Simulation summary

Within HSE06, PoCl2 [Fm-3m] is found to have an electronic DOS in a window of about ±0.2 eV centered on the Fermi energy of 0.922 states/eV per atom, a Fermi-surface average of vF of 5.188 10⁵ m/s and an energy relative to the P4/mmm phase of 238.9 meV atom⁻¹.

SmNiSi [No. 109] was studied in PBEsol+SOC, where its electronic DOS in a window of about ±0.2 eV centered on the Fermi energy equals 3.349 states/eV per atom, its largest local magnetic moment (spin contribution) equals 5.274 μ_B and its maximum absolute local orbital moment equals 2.076 μ_B.

Within OFR2, theta-Al₂Cu (uniaxial strain ∥ [100]: -1.5%) is found to have an electronic DOS in a window of about ±0.2 eV centered on the Fermi energy of 0.337 states/eV per atom.

Ti₂Fe [No. 139] (biaxial ε∥ = +0.5%, (110) plane) was studied in r2SCAN, where its electronic DOS in a window of about ±0.2 eV centered on the Fermi energy equals 1.078 states/eV per atom, its Fermi-surface average of vF equals 2.609 10⁵ m/s, its energy difference ΔE with respect to the unstrained lattice equals 0.316 meV atom⁻¹ and its ⟨σ∥⟩ (tension positive) equals 1.117 GPa.

MnOs₆Ga [No. 187] (keeping the MnNi₆Ga lattice) was studied in r²SCAN+rVV10, where its electronic DOS in a window of about ±0.2 eV centered on the Fermi energy equals 0.759 states/eV per atom.

NbWPtCu [No. 25] (P = 4 GPa) was studied in SCAN+rVV10, where its electronic DOS in a window of about ±0.2 eV centered on the Fermi energy equals 0.624 states/eV per atom and its Fermi-surface average of vF equals 4.136 10⁵ m/s.

Y₂NiZn [No. 11] was studied in r2SCAN, where its electronic DOS in a window of about ±0.2 eV centered on the Fermi energy equals 0.835 states/eV per atom.

Within HSE06, Ru2CoPtNi2 [P4mm] (on the lattice of Fe2CoPtNi2) is found to have an electronic DOS in a window of about ±0.2 eV centered on the Fermi energy of 0.576 states/eV per atom, a spin polarization near the Fermi level of 11.78 % and a largest local magnetic moment (spin contribution) of 2.088 μ_B.